DFT results

(100) surface of copper carrying 3.9 I per nm² on the terrace, etch step *CuI + *I → CuI2(g) (the Cu is an adatom, and takes I from the terrace), 1.01 nm² cell / r2SCAN+rVV10 / Cu-I separation at the saddle point (bond formed in the reaction) 3.20 Å / length of the shortest of 3 scissile Cu-I bonds in the transition-state geometry 2.61 Å / length of the longest of 3 scissile Cu-I bonds in the transition-state geometry 3.19 Å / minimum possible magnitude of the TS imaginary frequency 26 cm⁻¹